Computed values

Formula & Space group & Case & Method & Largest lasting moment of a d shell in the paramagnet [μB] & Largest instantaneous moment of a d shell [μB] \\
\hline
Cu$_2$MnSiS$_4$ & I-42m & - & PBEsol+DMFT & 4.729 & 4.759 \\
FeRh$_2$In(110) slab & Fm-3m & 8.7 Å thick & PBEsol+DMFT & 3.024 & 3.143 \\